DFT results

Mo at the Ir(111)/TiN(111) coincidence interface with Ti-terminated TiN, interfacial solute density of one atom per 1.02 nm², 16:13 surface cells in coincidence at 13.9°, TiN side strained by 0.8% and 0.8%; r²SCAN (remark: not checked against measurements; an idealized interface, with no sites tried inside the TiN; the conductor would break within itself first); free-surface segregation energy from a substitutional site in bulk Ir (negative if bound) (solute on the Ir fracture surface): -0.27 eV